Within DFT-LDA, Ca2NBr (space group R-3m) ((0001) plane strained biaxially by +1.5%) is found to have an energy relative to the unstrained cell of 4.185 meV/atom and a mean in-plane stress, positive in tension of 2.271 GPa.

Within r2SCAN+D4, cubic GaP ((001) plane strained biaxially by -1%) is found to have an energy relative to the unstrained cell of 1.933 meV/atom and a mean in-plane stress, positive in tension of -1.572 GPa.

Within rev-vdW-DF2, ScGe2SbTe5 (space group P3m1) (uniaxial strain ε = +0.5% along [1-100]) is found to have an energy relative to the unstrained cell of 0.125 meV/atom and a uniaxial stress, positive in tension of 0.298 GPa.

Within PET-OMat-S (machine-learned potential), LaLuO3 (space group P3m1) (uniaxial strain ε = +0.75% along [11-20]) is found to have an energy relative to the unstrained cell of -0.122 meV/atom and a uniaxial stress, positive in tension of -0.306 GPa.

BaB6 (space group Pm-3m) ((111) plane strained biaxially by +1.5%) was studied in PET-OMat-S (machine-learned potential), where its energy relative to the unstrained cell equals 4.372 meV/atom and its mean in-plane stress, positive in tension equals 4.268 GPa.

Within r2SCAN meta-GGA, TiO2 (space group P3121) (uniaxial strain ε = +0.5% along [11-20]) is found to have an energy relative to the unstrained cell of 0.086 meV/atom and a uniaxial stress, positive in tension of 0.266 GPa.

Co4Al3Fe (space group P4/mmm) (+3% equibiaxial strain in (100), other strain components zero) was studied in MACE-MPA-0 (machine-learned potential), where its energy relative to the unstrained cell equals 24.69 meV/atom and its mean in-plane stress, positive in tension equals 10.49 GPa.

Cu15Al4 (space group P4/mmm) (-3% biaxial strain in the (001) plane, other dimensions held) was studied in PET-MAD-S 1.6 (machine-learned potential), where its energy relative to the unstrained cell equals 20.14 meV/atom and its mean in-plane stress, positive in tension equals -9.377 GPa.

Within LDA (VWN), Cd2MgSe3 (space group P3m1) (+4.5% uniaxial strain along [1-100]) (remark: doubtful: it includes the strain energy of another functional's geometry) is found to have an energy relative to the unstrained cell of 11.93 meV/atom.

Hf3ZrCN3 (space group R3m) (uniaxial strain ε = -1% along [0001]) was studied in PET-OMat-S (machine-learned potential), where its energy relative to the unstrained cell equals 1.201 meV/atom and its uniaxial stress, positive in tension equals -3.185 GPa.

Within PBEsol0, ordered Hf0.5Ti0.5O2 (space group Pc) (uniaxial strain ε = +1% along [100]) (remark: doubtful: it includes the strain energy of another functional's geometry) is found to have an energy relative to the unstrained cell of 3.823 meV/atom.

Within MACE-MPA-0 (machine-learned potential), IrMoO5 (space group Amm2) (+2.4% equibiaxial strain in (001), other strain components zero) is found to have an energy relative to the unstrained cell of 19.81 meV/atom and a mean in-plane stress, positive in tension of 9.093 GPa.